First-principles data

Q: What does scalar-relativistic r2SCAN give for an isolated pair of neutral He and Ag atoms (lowest electronic state found, spin-unrestricted)?
A: The 2M_S at R = 0.7 Å is 1, the 2M_S at R = 0.8 Å is 1, the 2M_S at R = 0.9 Å is 1, the 2M_S at R = 1 Å is 1, the 2M_S at R = 1.1 Å is 1 and the 2M_S at R = 1.2 Å is 1.

Task: estimate the DFT-r2SCAN result for wurtzite Al0.67Sc0.33N with In on 12.5% of the cation sites (stress-free, one quasi-random Al26Sc16In6N48 cell).
Answer: c-axis longitudinal acoustic velocity with piezoelectric stiffening 8.01 km s⁻¹